Calculated properties

HSEsol run on O7Si2TiY in C2, H substitutional on O (HO) (site 2 of 4), x_H = 7.14% finished: theoretical max. energy gap near EF = 2.569 eV, theoretical HOMO-LUMO gap = 1.310 eV, total spin magnetic moment of the cell = 3 μ_B, maximum spin magnetic moment on a single atom = 1.290 μ_B
N12-SX run on gunningite (H2O5SZn) finished: theoretical max. energy gap near EF = 6.835 eV, theoretical HOMO-LUMO gap = 6.835 eV
RS-DDH run on HgK2P2Rb2 in R-3m finished: theoretical max. energy gap near EF = 2.034 eV, theoretical HOMO-LUMO gap = 2.034 eV
HSE06 hybrid DFT run on BaMnO3 in R3m, S substituting for O (site 3 of 3), 1 in 18 finished: theoretical max. energy gap near EF = 2.018 eV, theoretical HOMO-LUMO gap = 2.018 eV, total spin magnetic moment of the cell = 6 μ_B, maximum spin magnetic moment on a single atom = 2.824 μ_B